compound	space group	case	method	remark	result
GaMg₄Ba₅	-	(110) slab, film thickness ~9 Å, {110}-oriented with respect to the parent cubic axes	DFT-HSE06	-	density of states within about 0.2 eV of the Fermi energy 0.840 states/eV per atom
InRh₂Mg	Fm-3m	(110)-oriented surface, 8.9 Å thick film	vdW-DF3-opt1	doubtful	density of states within about 0.2 eV of the Fermi energy 0.554 states/eV per atom
AlCo₄W	P-3m1	(10-10)-oriented surface, 4.0 Å thick film	DFT-r2SCAN	-	density of states within about 0.2 eV of the Fermi energy 0.829 states/eV per atom; spin polarisation of the electronic states near the Fermi level -30.89 %; highest spin moment of any atom 2.038 μ_B
Ru2Ni	Cmcm	(001) surface, 10.5 Å film	mBEEF	-	density of states within about 0.2 eV of the Fermi energy 1.162 states/eV per atom
SnGaPt₂Ca	P4/nmm	-	rVV10	-	density of states within about 0.2 eV of the Fermi energy 0.570 states/eV per atom
Ni₄Pt₃Fe	Immm	(010)-oriented surface, 9.4 Å thick film	DFT-r2SCAN	-	density of states within about 0.2 eV of the Fermi energy 0.861 states/eV per atom; highest spin moment of any atom 3.540 μ_B
Zr₂Hf₂N₃	C2/m	(001)-oriented surface, 10.8 Å thick film	DFT-PBEsol	-	density of states within about 0.2 eV of the Fermi energy 0.534 states/eV per atom
SnPd₂Hf	-	(110) slab, approximately 9 Å thick, with Zr on the outermost Hf sites	rMS-RPBEl	-	density of states within about 0.2 eV of the Fermi energy 0.603 states/eV per atom
Zr3NbAl2C2	P3m1	(11-20) surface, 8.1 Å film	DFT-HSE06	-	density of states within about 0.2 eV of the Fermi energy 0.407 states/eV per atom
Hf₂Cr₂C₃	C2/m	(001)-oriented surface, 4.8 Å thick film	DFT-HSE06	-	density of states within about 0.2 eV of the Fermi energy 0.361 states/eV per atom; spin polarisation of the electronic states near the Fermi level -13.70 %; highest spin moment of any atom 1.896 μ_B
W₂TaS₆	Cm	free-standing 2D crystal, 2 ML	r2SCAN+rVV10+SOC	-	density of states within about 0.2 eV of the Fermi energy 0.263 states/eV per atom
YScAu2Ga2	P-3m1	-	DFT (LDA)	-	density of states within about 0.2 eV of the Fermi energy 0.436 states/eV per atom
Pd₃Se	Cmcm	-	DFT-HSE06	-	density of states within about 0.2 eV of the Fermi energy 0.218 states/eV per atom
Au₂PtLa₈	-	(110) slab, around 10 Å in thickness, indices relative to the ordered structure's axes	DFT-HSE06	-	density of states within about 0.2 eV of the Fermi energy 0.972 states/eV per atom
GaRhSr	P4/nmm	(101)-oriented surface, 15.0 Å thick film	r2SCAN+SOC	-	density of states within about 0.2 eV of the Fermi energy 0.514 states/eV per atom
Ga₄CuNi₂Y	R-3m	(11-20)-oriented surface, 8.1 Å thick film	DFT-r2SCAN	doubtful	density of states within about 0.2 eV of the Fermi energy 0.422 states/eV per atom
YAsO	Imm2	-	DFT-PBEsol	-	density of states within about 0.2 eV of the Fermi energy 0.191 states/eV per atom
GaRh₃	I4/mmm	(100)-oriented surface, 7.7 Å thick film	rMS-RPBEl	-	density of states within about 0.2 eV of the Fermi energy 1.033 states/eV per atom
ZnZr₂N	Cmcm	(001)-oriented surface, 4.4 Å thick film	DFT-PBEsol	-	density of states within about 0.2 eV of the Fermi energy 0.678 states/eV per atom
VMn5Ga4	P4/mmm	(110) surface, 8.0 Å film	DFT-r2SCAN	doubtful	density of states within about 0.2 eV of the Fermi energy 0.566 states/eV per atom; spin polarisation of the electronic states near the Fermi level -23.61 %; highest spin moment of any atom 3.524 μ_B
AgCu2	I4/mmm	(110) surface, 9.6 Å film	vdW-DF-C09	-	density of states within about 0.2 eV of the Fermi energy 0.282 states/eV per atom
Zn₂Pt₂Ti	C2/m	(110)-oriented surface, 9.8 Å thick film	r2SCAN+SOC	-	density of states within about 0.2 eV of the Fermi energy 0.625 states/eV per atom
ScIrCoGa	F-43m	(110) surface, 8.6 Å film	DFT-PBEsol	-	density of states within about 0.2 eV of the Fermi energy 0.710 states/eV per atom
GaNiPtRh	F-43m	(110)-oriented surface, 6.3 Å thick film	N12	-	density of states within about 0.2 eV of the Fermi energy 1.118 states/eV per atom; spin polarisation of the electronic states near the Fermi level -42.11 %; highest spin moment of any atom 0.672 μ_B
AlV₃	Cmmm	(010)-oriented surface, 6.4 Å thick film	DFT-HSE06	-	density of states within about 0.2 eV of the Fermi energy 0.618 states/eV per atom
Ta3V3Rh2	R32	(10-10) surface, 4.0 Å film	optB88-vdW	-	density of states within about 0.2 eV of the Fermi energy 1.108 states/eV per atom
SnV₂	I4/mmm	(110)-oriented surface, 6.9 Å thick film	DFT-HSE06	-	density of states within about 0.2 eV of the Fermi energy 0.667 states/eV per atom
BiMg₈	I4/mmm	-	DFT-PBEsol	-	density of states within about 0.2 eV of the Fermi energy 0.407 states/eV per atom; Hill-averaged shear modulus G_H 17.95 GPa; Young's modulus E in the Hill approximation 46.69 GPa; single-crystal elastic constant C11 61.74 GPa; single-crystal elastic constant C12 29.09 GPa; single-crystal elastic constant C13 28.14 GPa
Ga₂Au₂HfBa	P-6m2	(11-20)-oriented surface, 8.9 Å thick film	DFT-PBEsol	-	density of states within about 0.2 eV of the Fermi energy 0.776 states/eV per atom
PtRuTa₂	I4/mmm	(100)-oriented surface, 8.1 Å thick film	r2SCAN+D3(BJ)-ATM+SOC	-	density of states within about 0.2 eV of the Fermi energy 0.952 states/eV per atom
NiAs-type AlP	P6₃/mmc	(10-10)-oriented surface, 12.4 Å thick film	DFT-PBEsol	-	density of states within about 0.2 eV of the Fermi energy 0.232 states/eV per atom
Fe2Ir3	R-3m	-	DFT-PBEsol	-	density of states within about 0.2 eV of the Fermi energy 1.097 states/eV per atom; spin polarisation of the electronic states near the Fermi level 7.13 %; highest spin moment of any atom 2.337 μ_B